DFT results

r²SCAN gives ordered Mg0.5Zn0.5HfO3 (R3) a m_e* of 0.48 m0.